DFT results

Al in place of Zn at the 180° domain wall on (11-20) in wurtzite ZnO, the armchair inversion boundary, charge +1, one defect per 116 Å² of wall, wall moving held flat by LDA on r2SCAN+rVV10 geometries (remark: not checked against measurements) → energy barrier for moving the defect-free domain wall over the same wall area 1.039 eV
germanium (Ge), interstitial Mn, in its lowest form at each charge by HSE → Fermi level above EV at which the stable charge state changes between +2 and +1, for a hydrostatic volume change of -1.5% 0.464 eV, Fermi level above EV at which the stable charge state changes between +2 and +1, for a hydrostatic volume change of +1.5% 0.523 eV, thermodynamic transition level +2/+1 above the valence band edge for -2% biaxial strain on (001), in the most stable defect orientation 0.313 eV, thermodynamic transition level +2/+1 above the valence band edge for +2% biaxial strain on (001), in the most stable defect orientation 0.336 eV, thermodynamic transition level (+2/+1) relative to the valence band maximum, uniaxial stress along [110] giving -1% strain, energetically preferred orientation 0.404 eV, thermodynamic transition level (+2/+1) relative to the valence band maximum, uniaxial stress along [110] giving +1% strain, energetically preferred orientation 0.454 eV
InGaZnO₄ with an amorphous structure, Ga atom (bonded to 4 O; 3.81 Å from the defect) at an O vacancy holding two H (charge +2; as one H on metal and a hydroxyl; the missing O was bonded to 3 In and 1 Zn; nearest metals In at 2.0 Å, In at 2.3 Å, In at 2.4 Å, Zn at 2.4 Å and Zn at 3.0 Å) by r²SCAN (remark: such values missed their lab check; a learned potential made the glass) → ⁷¹Ga quadrupole coupling constant (C_Q) -13.8 MHz, quadrupolar asymmetry parameter ηQ 0.51
Mo (Im-3m), Sb on Mo's site by RPBE + defect scattering theory → residual resistivity increase per at.% of defects, dilute limit 6.57 μΩ cm per at.%
Si(100) 2×1 with both atoms of every dimer bearing one Cl, etch step (*Ge)2SiCl2 + HCl(g) → (*Ge)SiCl3 + *GeH (HCl breaking the Si-Ge back bond; once the site has reacted with 1 Cl2; Ge in place of three of the site's Si neighbours), 1.18 nm² cell by r2SCAN+rVV10 (remark: includes the strain of a crowded layer) → zero-point correction to the activation barrier from the adsorbed state -0.04 eV, ΔZPE‡ (separated reactants → TS) -0.02 eV, change in zero-point energy on adsorption, before reaction 0.02 eV, ZPE correction to the reaction energy (separated reactants → product) 0.06 eV
gaseous Zr(OMe)4⁻, doublet, anion of: tetramethoxozirconium by ωB97X-D3(BJ) (remark: the ion is at best metastable) → stockholder (Hirshfeld) charge on Zr 0.52 e, Hirshfeld charge per OMe ligand -0.38 e, Hirshfeld spin density on Zr 0.85, Hirshfeld spin population per methoxide ligand 0.04
amorphous SiO₂ with a methylated surface, used as a model of SiOCH, having 2.8 Si-CH₃ and 1.4 OH per square nanometer, reaction [C8H18O3P]* + Ru(tmm)(CO)3 → [C8H18O3P]Ru(tmm)(CO)2* + CO (Ru(tmm)(CO)3 = tricarbonyl(trimethylenemethane)ruthenium) at a full inhibitor layer of octylphosphonic acid (bound by OctPO3H2 + OH* → PC8H18O3* + H2O; 0.7 per nm²), 1.45 nm² cell by HSE06-D3(BJ)//r2SCAN+rVV10 (remark: not checked against measurements; one patch of a glass that a learned potential made; the separated products may be too high; the slab may have a lower form) → ΔE_rxn (separated reactants → separated products) 1.14 eV
amorphous indium gallium zinc oxide with an atomic ratio of In:Ga:Zn = 3:1:2, In atom (bonded to 6 O at 2.08 to 2.56 Å), defect-free, quenched sample 4 by LAK on r2SCAN geometries (remark: such values missed their lab check, which had only other elements; a learned potential made the glass) → ¹¹⁵In quadrupolar coupling constant C_Q -195 MHz